1. MgTiO3 (R-3, rhombohedral), fixed MgSnO3 cell: revPBE (remark: doubtful) CBM effective mass 3.32 mₑ
2. Mn2Co4SiSb (R-3m, rhombohedral): DFT (LDA) average DOS within approximately ±0.2 eV of the Fermi level 0.766 states/eV per atom, largest local magnetic moment (spin contribution) 2.886 μB
3. alpha-Sr2VO4, -0.75% biaxial strain parallel to (110): SCAN average DOS within approximately ±0.2 eV of the Fermi level 0.286 states/eV per atom, spin polarization near E_F 96.74 %, largest local magnetic moment (spin contribution) 0.986 μB
4. FeWS3Se (P3m1, trigonal), at a pressure of 1 GPa: rev-vdW-DF2 relative volume change -2.023 %